formula & symmetry & theory & largest local moment [μB] & saturation magnetization [T] & lowest energy among non-FM spin configurations, referenced to FM [meV per magnetic atom] \\
\hline
BaSrAgRuO$_{5}$ & #47 & r²SCAN & 1.40 & 0.00 & -145 \\